First-principles data

Compound & Symmetry & Method & Result \\
\hline
ZrRh2Al5 & I4/mmm & r2SCAN meta-GGA & average QTAIM atomic volume of Zr 16.7 Å3; average QTAIM atomic volume of Rh 24.4 Å3; average QTAIM atomic volume of Al 11.7 Å3 \\
CsNa2Si17 & Fd-3m & r2SCAN meta-GGA & average QTAIM atomic volume of Cs 34.8 Å3; average QTAIM atomic volume of Na 9.4 Å3; average QTAIM atomic volume of Si 20.6 Å3 \\
FrTl5Br6 & C2/m & r2SCAN+rVV10 & average QTAIM atomic volume of Fr 43.4 Å3; average QTAIM atomic volume of Tl 33.7 Å3; average QTAIM atomic volume of Br 40.3 Å3 \\
CeCuSi & P63/mmc & r2SCAN meta-GGA & average QTAIM atomic volume of Ce 21.1 Å3; average QTAIM atomic volume of Cu 17.2 Å3; average QTAIM atomic volume of Si 23.1 Å3 \\
K2AgCdBr6 & P21/c & r2SCAN+rVV10 & average QTAIM atomic volume of K 21.6 Å3; average QTAIM atomic volume of Ag 17.9 Å3; average QTAIM atomic volume of Cd 17.2 Å3; average QTAIM atomic volume of Br 37.0 Å3 \\
CaCuP2 & Cmcm & r2SCAN meta-GGA & average QTAIM atomic volume of Ca 13.2 Å3; average QTAIM atomic volume of Cu 13.0 Å3; average QTAIM atomic volume of P 21.6 Å3 \\
yttrium pyrogermanate & C2/m & r2SCAN meta-GGA & average QTAIM atomic volume of Y 13.2 Å3; average QTAIM atomic volume of Ge 7.5 Å3; average QTAIM atomic volume of O 16.2 Å3 \\
La2Cr2C3 & C2/m & r2SCAN meta-GGA & average QTAIM atomic volume of La 20.9 Å3; average QTAIM atomic volume of Cr 9.9 Å3; average QTAIM atomic volume of C 14.4 Å3 \\
Y3Ni8Sn & R3m & r2SCAN meta-GGA & average QTAIM atomic volume of Y 14.1 Å3; average QTAIM atomic volume of Ni 14.3 Å3; average QTAIM atomic volume of Sn 19.9 Å3 \\
RbAg2NbSe4 & Ama2 & r2SCAN+rVV10 & average QTAIM atomic volume of Rb 31.1 Å3; average QTAIM atomic volume of Ag 22.8 Å3; average QTAIM atomic volume of Nb 14.9 Å3; average QTAIM atomic volume of Se 36.1 Å3 \\
CuClF10 & P21/c & r2SCAN+rVV10 & average QTAIM atomic volume of Cu 10.8 Å3; average QTAIM atomic volume of Cl 4.9 Å3; average QTAIM atomic volume of F 13.5 Å3 \\
Sr2MgGa & Fm-3m & r2SCAN meta-GGA & average QTAIM atomic volume of Sr 23.0 Å3; average QTAIM atomic volume of Mg 36.2 Å3; average QTAIM atomic volume of Ga 46.7 Å3 \\
YbNiAl2 & Cmcm & r2SCAN meta-GGA & average QTAIM atomic volume of Yb 16.4 Å3; average QTAIM atomic volume of Ni 26.3 Å3; average QTAIM atomic volume of Al 13.8 Å3 \\
Sr4YSe5 & I4/m & r2SCAN+rVV10 & average QTAIM atomic volume of Sr 19.1 Å3; average QTAIM atomic volume of Y 16.9 Å3; average QTAIM atomic volume of Se 38.4 Å3 \\
HfV2 & I4122 & r2SCAN meta-GGA & average QTAIM atomic volume of Hf 16.9 Å3; average QTAIM atomic volume of V 16.7 Å3 \\
CaBi5 & Cmmm & r2SCAN+rVV10 & average QTAIM atomic volume of Ca 15.4 Å3; average QTAIM atomic volume of Bi 33.9 Å3 \\